DFT results

At the r2SCAN level, La2Sn5 (Cmmm) (relaxed using the r2SCAN functional, a the shortest axis and b the longest) shows an average Fermi velocity of 6.41 ×10⁵ m/s. According to HSE06, YNiIn (P-62m) (r2SCAN structure) has an average Fermi velocity of 5.11 ×10⁵ m/s. According to LAK, monoclinic Ni3Ta (relaxed using the r2SCAN functional, a the shortest axis and c the longest) has an average Fermi velocity of 3.19 ×10⁵ m/s. At the r2SCAN level, C15 ScIr2 (Fd-3m) (r2SCAN structure) (remark: the lattice has imaginary phonons at 295 K in one or more functionals) shows an average Fermi velocity of 3.18 ×10⁵ m/s. At the LAK level, BaGe (Cmcm) (relaxed using the r2SCAN functional, c the shortest axis and b the longest) shows an average Fermi velocity of 4.99 ×10⁵ m/s. According to PBEsol, AuGaZr (P-6m2) (relaxed using the r2SCAN functional) has an average Fermi velocity of 4.08 ×10⁵ m/s. According to r2SCAN, SrPdGa3 (Cmcm) (r2SCAN structure, axes c < a < b) has an average Fermi velocity of 7.25 ×10⁵ m/s. According to PBEsol, LaRh3Si2 (Imma) (relaxed using the r2SCAN functional, c the shortest axis and b the longest) has an average Fermi velocity of 5.31 ×10⁵ m/s. According to HSE06, MnP-type PdGe (Pnma) (r2SCAN structure, axes b < a < c) has an average Fermi velocity of 9.71 ×10⁵ m/s. According to r2SCAN, Ag2InSc (Fm-3m) (relaxed using the r2SCAN functional) has an average Fermi velocity of 6.81 ×10⁵ m/s. According to r2SCAN with spin–orbit coupling, AuLa2 (Pnma) (r2SCAN-relaxed structure, b < a < c) has an average Fermi velocity of 3.09 ×10⁵ m/s. According to HSE06, LaPt5 (P6/mmm) (relaxed using the r2SCAN functional) has an average Fermi velocity of 6.51 ×10⁵ m/s. According to HSE06, BLuNi4 (P6/mmm) (relaxed using the r2SCAN functional) has an average Fermi velocity of 6.20 ×10⁵ m/s. According to r2SCAN, AuCu3-type YTl3 (Pm-3m) (r2SCAN structure) has an average Fermi velocity of 10.1 ×10⁵ m/s. At the LAK level, L12 Pt3Sn (Pm-3m) (r2SCAN structure) (remark: the lattice has imaginary phonons at 295 K in one or more functionals) shows an average Fermi velocity of 3.64 ×10⁵ m/s. At the r2SCAN level, antiperovskite CSnY3 (relaxed using the r2SCAN functional) shows an average Fermi velocity of 4.55 ×10⁵ m/s.